Computed values

compound, space group, system, lab value, method, remark, result
TiPdSn, F-43m, on the lattice of HfPdSn, -, GW (G0W0@PBE), -, calculated smallest direct gap 1.360 eV
TiNbAlC, P-6m2, -, -, DFT (PBEsol), -, lowest optical phonon at the zone centre (negative if imaginary) 89.87 cm⁻¹
C40 tungsten disilicide, -, +0.8% biaxial strain in the (0001) plane, -, PW91, -, "energy relative to the unstrained cell 2.034 meV/atom; mean in-plane stress, positive in tension 2.945 GPa"
Ta2Zr3CN4, I4/mmm, -, -, DFT (r2SCAN), doubtful: it includes the strain energy of another functional's geometry, formation energy -1.38 eV per atom
Hf2Sn2S7Se, Cm, -, -, SevenNet-0 (machine-learned potential), -, lowest optical phonon at the zone centre (negative if imaginary) 43.29 cm⁻¹
Fe2Co3PtNi6, Pm, -1% biaxial strain in the (010) plane, -, optB88-vdW, -, density of states within about 0.4 eV of the Fermi level 1.067 states/eV per atom; spin polarisation near the Fermi level -49.03 %; largest spin moment on one atom 2.767 μB
AgCuZrS3, Cmcm, -, -, DFT (PBE), -, mean electron effective mass 0.41 electron masses
Ga2AlPAs2, I-4m2, -, -, DFT (PBE), -, volume 22.7 Å³ per atom
GeSi2O6, C2, +3% biaxial strain in the (001) plane, -, DFT (r2SCAN), -, mean electron effective mass 0.53 electron masses
Mg2SnSiN4, Ama2, -, -, DFT (PBEsol), -, volume 12.2 Å³ per atom
lithium hydride, Fm-3m, +2% biaxial strain in the (001) plane, "unstrained LiH (Fm-3m): static permittivity 13.2 (298 K, 6Li isotope)", DFT (PBEsol), -, static dielectric constant 15.2
Al8Te2Se3S3, Cm, -0.75% biaxial strain in the (100) plane, -, r²SCAN+D3(BJ), -, volume 25.0 Å³ per atom
GeSi3, P-4m2, +1.5% biaxial strain in the (100) plane, -, DFT (PBEsol), -, lowest optical phonon at the zone centre (negative if imaginary) 118.3 cm⁻¹
CuCo2Te4, Fd-3m, -, -, MACE-MPA-0 (machine-learned potential), -, formation energy -0.21 eV per atom
PdNiSi4, R-3m, -, -, PET-OMat-S (machine-learned potential), doubtful: it relaxed to a cell whose proportions differ from the given one's by over 8%, shear modulus (Hill average) 31.96 GPa; Young's modulus (Hill average) 88.73 GPa; elastic constant C11 184.4 GPa; elastic constant C12 113.4 GPa; elastic constant C13 104.2 GPa; elastic constant C33 177.8 GPa
MoTaW2N4, P2/m, at 2.5 GPa, -, DFT (PBE), -, density of states within about 0.2 eV of the Fermi level 0.517 states/eV per atom
MgCdZn4O6, P2/m, -0.8% biaxial strain in the (001) plane, -, mBJ, -, mean electron effective mass 0.31 electron masses
Mn2SeSO8, Amm2, spins alternating (100) planes, -, rSCAN, -, net magnetic moment 0.00 μB per atom
InAuO, Cmme, -3% biaxial strain in the (100) plane, -, DFT (PBE), -, density of states within about 0.2 eV of the Fermi level 0.089 states/eV per atom
ZrWMo, Imma, +0.5% biaxial strain in the (001) plane, -, DFT (PBEsol), -, longest distance from Mo to its first shell of neighbours 2.672 Å; strain normal to the (001) plane -0.552 %
Ge2CO2, -, "freestanding sheet, +3% biaxial strain in its plane", -, PBE+D3, -, electron affinity 6.27 eV
TiMoSi2, Pmm2, -, -, DFT-LDA, -, density of states within about 0.2 eV of the Fermi level 0.461 states/eV per atom; mean Fermi velocity 5.184 10⁵ m/s
KLaHfO4, P4/nmm, on the lattice of KLaTiO4, -, DFT (PBEsol), -, calculated band gap 3.24 eV
TaNb3Se8, Cmmm, -, -, MACE-MPA-0 (machine-learned potential), -, formation energy -0.63 eV per atom
Mo3SnS8, P-6m2, +1% biaxial strain in the (0001) plane, -, DFT-LDA, -, density of states within about 0.4 eV of the Fermi level 0.089 states/eV per atom
BaSrCuO3, Imm2, -, -, SevenNet-l3i5 (machine-learned potential), -, lowest optical phonon at the zone centre (negative if imaginary) 96.17 cm⁻¹
PbSe, I4/mmm, -, "PbSe (clausthalite, Fm-3m): formation enthalpy -24.6 kcal/mol", rev-vdW-DF2, -, formation energy -0.57 eV per atom
CsKY2Cd2N4, I-42m, -, -, HSE06@PBE, -, calculated band gap 1.07 eV
Rb2Cr2O3F2, Cm, -, -, DFT (r2SCAN), -, largest spin moment on one atom 2.730 μB
Sc3GaO6, R3, -, -, DFT (r2SCAN), doubtful, hole mass (harmonic mean over directions) 1.301 m_e
B4N3As, P-6m2, -, -, r²SCAN+D3(BJ), doubtful: the gap is so narrow that the bands may be inverted, hole mass (harmonic mean over directions) 0.040 m_e
Ba2BiNbO6, P4/mmm, -, -, SevenNet-l3i5 (machine-learned potential), -, shear modulus (Hill average) 55.78 GPa; Young's modulus (Hill average) 142.3 GPa; elastic constant C11 229.0 GPa; elastic constant C12 51.22 GPa; elastic constant C13 49.08 GPa; elastic constant C33 197.0 GPa